When a Ga atom (bonded to 5 O; 3.39 Å from the defect) at interstitial H (charge -1; as H on metal; nearest metals Ga at 1.7 Å, In at 2.0 Å, In at 2.4 Å, In at 3.2 Å and Ga at 3.4 Å) in reduced-density amorphous InGaZnO4 (ρ = 4.75 g cm⁻³) is calculated with DFT-r2SCAN (remark: such values missed their lab check; a learned potential made the glass; usually not the lowest form at this charge), the C_Q (e²qQ/h) of ⁷¹Ga is 13.2 MHz and the quadrupolar asymmetry parameter η_Q is 0.83.